Simulation summary

| Compound | Symmetry | Case | Theory | Calculated band-gap energy [eV] | observed |
|---|---|---|---|---|---|
| Cd4SnTe5 | I4/mmm | - | HSE06 | 0.00 | - |
| ZnNbVO6 | Cm | +2% uniaxial strain along [100] | LDA | 2.46 | - |
| Ni2Se3 | Cmcm | using the Pd2Se3 cell parameters | r2SCAN+rVV10 | 0.40 | - |
| ordered Cd0.25Hg0.75S0.25Te0.75 | Amm2 | using the MgHg3STe3 cell parameters | WC | 0.00 | - |
| PX-phase lead titanium oxide | - | pressurized to 5 GPa | HSE06 | 3.28 | - |
| YAg3Sb2 | P-3m1 | on the lattice of LaAg3Sb2 | HSE06 | 0.15 | - |
| Zr2NbS3Te3 | P3m1 | - | HSE06+D3(BJ) | 0.00 | - |
| Cd2Zr3O8 | C2/m | +1.5% (010) biaxial strain | HSE06 | 4.66 | - |
| Mo4CrW5Co2 | C2/m | - | LDA | 0.00 | - |
| germanium(IV) sulfide | I-42d | [001] axis strained by +3%, remaining dimensions unchanged | r²SCAN | 2.99 | unstrained GeS2 (phase not stated): band gap 3.4 eV |
| C26H16O2 | P2_1/c | +3% (010) biaxial strain | B1WC | 2.73 | - |
| ScHfP2 | P4/mmm | - | HSE06 | 0.00 | - |
| NaLaCu2I6 | R-3 | - | HSE06 | 3.45 | - |
| CuGe2As3 | Cc | at 0.5 GPa | SOGGA | 0.00 | - |
| L10 TiRh | - | +2% (001) biaxial strain | HSEsol | 0.00 | unstrained TiRh (phase not stated): band gap 0 eV (a metal, no gap) |
| Mg3Y4Sn | R-3m | - | HSE06 | 0.00 | - |